Simulation summary

| formula | system | theory | remark | result |
|---|---|---|---|---|
| rock-salt TaC(001) barrier layer of 4 atomic planes between fcc Cu(111) leads | lowest layer named first, shared in-plane supercell holding 9:5:9 surface cells, peak strain 1.3%, angle between close-packed rows across the lower interface 16°, across the upper 16°, metal on both sides oriented alike | r2SCAN meta-GGA | an idealized interface | interlayer distance from the TaC to the overlying Cu 2.35 angstrom; nearest-neighbor C-Cu distance (shortest) across the upper TaC/Cu interface 2.06 angstrom; nearest-neighbor Ta-Cu distance (shortest) across the upper TaC/Cu interface 2.65 angstrom |
| the hcp Ru(0001) / C2/m Al8Mo3(010) junction | listed from the bottom up, matched at 14:1 surface cells, strained by up to 2.4%, each crystal's close-packed rows turned from the last one's by 9° | r2SCAN meta-GGA | an idealized interface | vertical spacing between the top Ru plane and the bottom Al8Mo3 plane 2.18 angstrom; shortest interfacial Ru–Al bond length, lower Ru to upper Al8Mo3 2.42 angstrom; shortest interfacial Ru–Mo bond length, lower Ru to upper Al8Mo3 2.41 angstrom |
| bcc Mo(110) / 1 atomic plane of bcc Ta(110) / bcc Mo(110) junction | ordered bottom → top, strained ≤3.1%, close-packed directions in parallel | r2SCAN meta-GGA | an idealized interface | interlayer distance between Ta and the upper Mo 2.28 angstrom; shortest Ta–Mo bond length at the upper Ta/Mo interface 2.79 angstrom |